DFT results

At the r2SCAN ΔSCF level, a Ga atom (neighbours O at 1.84, 1.88, 1.96, 1.96 and 2.02 Å; nearest metal Ga at 2.97 Å; 2.41 Å from the defect) at interstitial H (charge +1; as a hydroxyl; nearest metals Ga at 2.4 Å, Ga at 2.4 Å, Ga at 2.5 Å, Ga at 2.5 Å and Ga at 2.6 Å) in amorphous Ga2O3 (a-Ga2O3) (remark: not checked against measurements; a learned potential made the glass; without the cell's charged background, about 0.2 eV higher per unit of positive charge) shows a XPS chemical shift ΔEb of the Ga 2p level relative to its mean in the defect-free film of 0.03 eV.

At the LAK ΔSCF on r2SCAN geometries level, a Ga atom (with a share of the trapped electrons; neighbours O at 1.86, 1.91 and 1.92 Å; nearest metal Ga at 2.49 Å; 1.53 Å from the defect) at an O vacancy (charge 0; the missing O was bonded to 3 Ga; nearest metals Ga at 1.5 Å, Ga at 1.5 Å, Ga at 2.4 Å, Ga at 2.9 Å and Ga at 3.3 Å) in Ga-Zn-O in the amorphous phase (Ga:Zn at. ratio 5:1) (remark: not checked against measurements; a learned potential made the glass) shows a XPS chemical shift ΔEb of the Ga 2p level relative to its mean in the defect-free film of -1.01 eV.

According to r2SCAN ΔSCF, a Ga atom (neighbours O at 1.84, 1.92, 1.95 and 2.09 Å; H at 1.63 Å; nearest metal Ga at 3.02 Å; 1.63 Å from the defect) at an O vacancy holding two H (charge 0; as two H on metals; the missing O was bonded to 2 In and 1 Ga; nearest metals Ga at 1.7 Å, In at 2.2 Å, In at 2.2 Å, In at 3.6 Å and Ga at 3.7 Å) in amorphous In-Ga oxide (In:Ga = 1:1) (remark: not checked against measurements; a learned potential made the glass) has a XPS chemical shift ΔEb of the Ga 2p level relative to its mean in the defect-free film of -0.22 eV.

According to r2SCAN ΔSCF, a Ga atom (with a share of the trapped electrons; neighbours O at 1.85, 1.88 and 1.95 Å; nearest metal In at 2.96 Å; 3.04 Å from the defect) at interstitial H (charge -1; as a hydroxyl; nearest metals Ga at 2.3 Å, In at 2.6 Å, In at 2.8 Å, Ga at 3.0 Å and In at 3.3 Å) in In-Ga-O in the amorphous phase (In:Ga at. ratio 3:1) (remark: not checked against measurements; a learned potential made the glass; the structure isn't a minimum in HSE06; it may ionize in a larger cell; metals trap two of the electrons, and in HSE06 such forms are almost never as stable as charge +1; includes a lasting rearrangement of the glass; without the cell's charged background, about 0.2 eV higher per unit of positive charge) has a XPS chemical shift ΔEb of the Ga 2p level relative to its mean in the defect-free film of -0.79 eV.

According to HSE06 ΔSCF on r2SCAN geometries, a metal with a share of the trapped electrons at an O vacancy (charge 0) in amorphous InGaZnO4 of low density (4.75 g/cm³) (remark: not checked against measurements; a learned potential made the glass; some sites aren't minima in HSE06; some sites include a lasting rearrangement of the glass) has a mean Ga 2p core-level binding-energy shift over 18 Ga sites (relative to the Ga mean in the defect-free film) of -0.48 eV, a Ga 2p binding energy minus its mean value in the defect-free film (minimum over 18 Ga sites) of -1.01 eV, a Ga 2p binding energy minus its mean over Ga atoms in the defect-free film, highest of 18 sites where the atom in question is Ga of -0.07 eV, a 1-sigma scatter of the Ga 2p core-electron binding energy shift (ΔCEBE) across 18 sites where the atom concerned is gallium of 0.32 eV, a mean In 3d core-level binding-energy shift over 34 In sites (relative to the In mean in the defect-free film) of -0.30 eV and an In 3d binding energy minus its mean value in the defect-free film (minimum over 34 In sites) of -1.17 eV.

At the PBEsol ΔSCF on r2SCAN geometries level, the Ga_In–Mo_In complex in c-indium oxide (charge +3, on the In site with 6 O at 2.13 to 2.23 Å, atom: Ga with 5 O at 1.94 to 2.06 Å, part of the defect) (remark: such values missed their lab check, which had only other elements) shows a Ga 2p binding energy minus that of gallium substituting for indium in charge state 0 of 1.07 eV.

According to r2SCAN ΔSCF, a Ga atom (neighbours O at 1.87, 1.92, 1.98 and 2.13 Å; H at 1.63 Å; nearest metal Ga at 3.11 Å; 1.63 Å from the defect) at interstitial H (charge -1; as H on metal; nearest metals Ga at 1.6 Å, Ga at 2.0 Å, Ga at 2.9 Å, Ga at 3.0 Å and In at 3.1 Å) in amorphous In-Ga oxide (In:Ga = 1:2) (remark: not checked against measurements; a learned potential made the glass; usually not the lowest form at this charge; without the cell's charged background, about 0.2 eV higher per unit of positive charge) has a XPS chemical shift ΔEb of the Ga 2p level relative to its mean in the defect-free film of -0.42 eV.

According to r2SCAN ΔSCF, the nearest metal to an H on metal at interstitial H (charge -1) in Ga-Zn-O in the amorphous phase (Ga:Zn at. ratio 1:2) (remark: not checked against measurements; a learned potential made the glass; without the cell's charged background, about 0.2 eV higher per unit of positive charge; some sites include a lasting rearrangement of the glass; most sites probably have a lower form) has a mean Ga 2p core-level binding-energy shift over 7 Ga sites (relative to the Ga mean in the defect-free film) of -0.13 eV, a Ga 2p binding energy minus its mean value in the defect-free film (minimum over 7 Ga sites) of -0.50 eV, a Ga 2p binding energy minus its mean over Ga atoms in the defect-free film, highest of 7 sites where the atom in question is Ga of 0.13 eV, a mean Zn 2p core-level binding-energy shift over 22 Zn sites (relative to the Zn mean in the defect-free film) of 0.00 eV, a Zn 2p binding energy minus its mean value in the defect-free film (minimum over 22 Zn sites) of -0.42 eV and a Zn 2p binding energy minus its mean over Zn atoms in the defect-free film, highest of 22 sites where the atom in question is Zn of 0.50 eV.

At the r2SCAN ΔSCF on HSE06 geometries level, a Ga atom (bonded to 3 N at 1.90 to 1.91 Å and 1 S at 2.25 Å; bonded to the added S; 1.5 Å into the GaN from the interface at the N face (000-1) of GaN) at an N dangling bond (backed by three Ga) with S in place of the N (charge 0; 0.4 Å into the GaN from the interface at the N face (000-1) of GaN) in a stack of GaN with SiO2 films on its polar faces (remark: atoms' shifts narrowly missed their lab check; one small model of the interface) shows a Ga 2p XPS chemical shift relative to the average binding energy inside defect-free GaN of 0.06 eV.

At the r2SCAN ΔSCF on HSE06 geometries level, a Ga atom (bonded to 1 N at 1.91 Å and 4 O at 1.93 to 2.11 Å; bonded to the added N; 0.9 Å into the amorphous In3GaZn2O8 from the interface) at an O vacancy with added N (charge -1; 0.1 Å into the amorphous In3GaZn2O8 from the interface) in a stack of amorphous Al2O3/amorphous In3GaZn2O8 heterostructure (remark: atoms' shifts narrowly missed their lab check; one small model of the interface) shows a ΔBE(Ga 2p) vs. the interior mean of defect-free amorphous In3GaZn2O8 of -0.18 eV.

At the r2SCAN ΔSCF level, a Ga atom (with a share of the trapped electrons; neighbours O at 1.87, 1.89 and 1.91 Å; nearest metal Ga at 2.42 Å; 1.74 Å from the defect) at an O vacancy holding one H (charge -1; as H on metal; the missing O was bonded to 3 Ga; nearest metals Ga at 1.5 Å, Ga at 1.7 Å, Ga at 2.1 Å, Zn at 3.6 Å and Ga at 3.6 Å) in Ga-Zn-O in the amorphous phase (Ga:Zn at. ratio 2:1) (remark: not checked against measurements; a learned potential made the glass; metals trap two of the electrons; without the cell's charged background, about 0.2 eV higher per unit of positive charge) shows a XPS chemical shift ΔEb of the Ga 2p level relative to its mean in the defect-free film of -0.77 eV.

According to LAK ΔSCF on r2SCAN geometries, a Ga atom (neighbours O at 1.85, 1.87 and 1.88 Å; H at 1.55 Å; nearest metal Ga at 2.95 Å; 1.55 Å from the defect) at an O vacancy holding two H (charge 0; as two H on metals; the missing O was bonded to 1 In, 2 Ga and 1 Zn; nearest metals Ga at 2.0 Å, Ga at 2.2 Å, In at 2.3 Å, Zn at 2.8 Å and Ga at 3.4 Å) in amorphous 2:3:1 indium-gallium-zinc oxide (remark: not checked against measurements; a learned potential made the glass) has a XPS chemical shift ΔEb of the Ga 2p level relative to its mean in the defect-free film of -0.27 eV.